Computed values

BaInAlGe2 (P3m1, no. 156) by PET-OMAD-S (machine-learned potential) -> bulk modulus K 47 GPa
titanium tritelluride (TiTe3) (P4/mmm, no. 123) by DFT-PBEsol -> bulk modulus K 59 GPa
Sr2BiSbO6 (R-3, no. 148) by DFT-PBEsol -> bulk modulus K 125 GPa
BaSb (P-6m2, no. 187) by DFT-PBEsol -> bulk modulus K 31 GPa